Simulation summary

Bi2Au3Rb3 (R-3m, No. 166) | r2SCAN+rVV10 | bulk modulus B: 21 GPa
CaCO3 (calcium carbonate) (P321, No. 150) | r2SCAN meta-GGA | bulk modulus B: 83 GPa; vs experiment: CaCO3 (calcite, R-3c): bulk modulus 74 GPa
ReNb4N3H2 (P-6m2, No. 187) | r2SCAN meta-GGA | bulk modulus B: 310 GPa
LuB3O6 (P2_1, No. 4) | r2SCAN meta-GGA | bulk modulus B: 155 GPa
Os2Ru2CaB4 (P-4m2, No. 115) | DFT (PBE) | bulk modulus B: 238 GPa
Sc2CI (P63/mmc) | r2SCAN meta-GGA | bulk modulus B: 82 GPa
CuLuGe (P6_3mc, No. 186) | r2SCAN meta-GGA | bulk modulus B: 105 GPa
BaAs2O6 (P-31m, No. 162) | r2SCAN+rVV10 | bulk modulus B: 124 GPa